Simulation summary

| compound | symmetry | functional | mean altermagnetic splitting in HSE06 [eV] |
|---|---|---|---|
| ε-FeO(OH) | Pmn21 | a study of an altermagnet's splitting in HSE06 (with r2SCAN's k-mesh correction) | 0.095 |